{"formula": "BaAc2GeSe2 (10-12)", "sg": "#164", "xc": "r2SCAN+rVV10", "specific surface energy [J m-2]": 0.6}
{"formula": "lanthanum monosilicate (10-1)", "sg": "#14", "xc": "r2SCAN meta-GGA", "specific surface energy [J m-2]": 0.8}
{"formula": "ordered In0.5Al0.5Cl2 (211)", "sg": "#62", "xc": "r2SCAN meta-GGA", "specific surface energy [J m-2]": 0.1}
{"formula": "Ba5Bi2O2", "sg": "Pnma", "case": "(100) surface", "xc": "r2SCAN+rVV10", "specific surface energy [J m-2]": 0.6}
{"formula": "Nd3CuO6 (100)", "sg": "#12", "xc": "r2SCAN meta-GGA", "remark": "may be polar", "specific surface energy [J m-2]": 1.2}
{"formula": "fluorite-type copper dialuminide (331)", "xc": "r2SCAN meta-GGA", "specific surface energy [J m-2]": 1.5}
{"formula": "SrPb2TeSe2 (01-11)", "sg": "#164", "xc": "r2SCAN+rVV10", "specific surface energy [J m-2]": 0.5}
{"formula": "ThZr2 (0001)", "sg": "#191", "xc": "r2SCAN+rVV10", "specific surface energy [J m-2]": 1.8}
{"formula": "Nb3C2O2 (0001)", "sg": "#166", "xc": "r2SCAN meta-GGA", "specific surface energy [J m-2]": 0.1}
{"formula": "Ba2Sr2Ta3NbO14", "sg": "Cm", "case": "(001) surface", "xc": "r2SCAN meta-GGA", "specific surface energy [J m-2]": 0.7}
{"formula": "PtP4F12 (211)", "sg": "#217", "xc": "r2SCAN+rVV10", "specific surface energy [J m-2]": 0.1}
{"formula": "Ge2SiO6 (100)", "sg": "#136", "xc": "r2SCAN meta-GGA", "specific surface energy [J m-2]": 1.2}
{"formula": "CuBe3AlO5", "sg": "R3m", "case": "(11-23) surface", "xc": "DFT (PBEsol)", "remark": "may be polar", "specific surface energy [J m-2]": 1.8}
{"formula": "CrSi11O25 (010)", "sg": "#1", "case": "spin-paired calculation", "xc": "r2SCAN meta-GGA", "specific surface energy [J m-2]": 0.9}
{"formula": "Y4TaN5 (001)", "sg": "#79", "xc": "r2SCAN meta-GGA", "specific surface energy [J m-2]": 1.1}
{"formula": "Al2WO6 (20-21)", "sg": "#162", "xc": "r2SCAN meta-GGA", "specific surface energy [J m-2]": 1.7}
{"formula": "TiMoN2", "sg": "Imm2", "case": "(121) surface", "xc": "r2SCAN meta-GGA", "specific surface energy [J m-2]": 3.0}
{"formula": "Sc3CO2 (130)", "sg": "#71", "xc": "r2SCAN meta-GGA", "specific surface energy [J m-2]": 1.3}
{"formula": "Nb7MoCo8Sn8 (210)", "sg": "#216", "case": "spin-paired calculation", "xc": "r2SCAN meta-GGA", "specific surface energy [J m-2]": 2.3}
{"formula": "indium antimonate (010)", "sg": "#14", "xc": "r2SCAN meta-GGA", "specific surface energy [J m-2]": 1.4}
{"formula": "Mg3Cu2", "sg": "P4/mbm", "case": "(111) surface", "xc": "r2SCAN meta-GGA", "specific surface energy [J m-2]": 1.1}
{"formula": "La4O4TeSe (116)", "sg": "#123", "xc": "r2SCAN meta-GGA", "specific surface energy [J m-2]": 0.8}
{"formula": "Ta5Ru6Sn (001)", "sg": "#10", "xc": "r2SCAN meta-GGA", "specific surface energy [J m-2]": 1.8}
{"formula": "CuPd(HCO3)(NO3)3 (010)", "sg": "#2", "xc": "r2SCAN+U+rVV10", "remark": "may be polar", "specific surface energy [J m-2]": 0.5}